Simulation summary

Compound  System  Theory  Remark  Initial-state part of the Si 2p3/2 shift (relative to Si bonded to N and 3 C in gaseous SiMe3(NEt2), after adding the adsorbate-free surface's work function) [eV]
clean W(110) surface  Si atom (bonded to N and 3 C) of intact adsorbed SiMe3(NEt2), θ = 0.88 nm⁻²  r2SCAN ΔSCF on r2SCAN+rVV10 geometries  not checked against measurements  2.21